KRbTe (#216) | RS-DDH | computed lowest direct bandgap 3.740 eV
Li2CdGeBr6 (#146) | DFT-PBEsol (remark: without LO-TO splitting) | ω_max(Γ) 252 1/cm
SrTe2O6 (R3) | r2SCAN+D3(BJ) | formation energy -1.58 eV/atom
Fr2Cs3RbH6 (#8) | PET-MAD-S 1.6 (machine-learned potential) | lowest ω_opt(Γ) (< 0 if imaginary) 29.47 1/cm
Hf5Cd (#123) | DFT-PBEsol | near-Fermi-level density of states (DOS, window half-width ≈ 0.2 eV) 1.155 states/eV per atom | VRH shear modulus G 47.13 GPa | isotropic Young's modulus in the Voigt–Reuss–Hill (VRH) scheme 123.0 GPa | C11 174.6 GPa | C12 48.92 GPa | C13 88.67 GPa
Y3IrNi2Al3 (#189) | DFT-r2SCAN | intrinsic resistivity at 300 K 54.4 micro-ohm cm
cubic double perovskite Sr2AlTaO6, +1.2% uniaxial deformation along [001] | ωB97X | computed lowest direct bandgap 10.36 eV | energy relative to the unstrained structure 1.083 meV atom⁻¹ | uniaxial stress (tension positive) 2.579 GPa
SrPbMgO2ICl (#8) | DFT-PBEsol | bulk modulus B0 29 GPa
MgScCu2 (#225) | r2SCAN-L | near-Fermi-level density of states (DOS, window half-width ≈ 0.2 eV) 0.666 states/eV per atom | mean magnitude of the group velocity on the Fermi surface 5.041 10⁵ m/s
RhPt3 (P4/mmm) | DFT-PBEsol | intrinsic resistivity at 300 K 9.7 micro-ohm cm
Al6PAs2Sb3 (P3m1), +1.5% biaxial strain in the (0001) plane, other dimensions held | DFT-r2SCAN | average nearest-neighbor distance 2.526 angstrom | minimum first-shell distance around As 2.482 angstrom | distance from As to its farthest first-shell neighbor 2.553 angstrom
GeTiO4 (Pmc21) | DFT-r2SCAN | average nearest-neighbor distance 1.809 angstrom | unit-cell parameter a 3.656 angstrom | unit cell dimension b 8.520 angstrom | avg. NN distance at the Ge site (5 neighbors) 1.842 angstrom
NbPtAl2 (Cmmm) | DFT-r2SCAN | unit-cell parameter a 4.117 angstrom | unit cell dimension b 4.122 angstrom | unit-cell parameter c 7.321 angstrom | density 9.141 g/cc | average nearest-neighbor distance 2.699 angstrom | mean interatomic distance between niobium and its 12 nearest neighbouring atoms 2.888 angstrom
Ti2FeAl3 (R-3m) | PET-OMat-S (machine-learned potential) | mean atomic volume 15.1 A^3/atom
Bi3AsSe6 (#160), (0001) plane strained biaxially by +1% | SevenNet-0+D3(BJ) (machine-learned potential) (remark: without LO-TO splitting) | ω_max(Γ) 178 1/cm
Mg2EuAs2 (P-3m1) | DFT-HSE06 | mean atomic volume 24.6 A^3/atom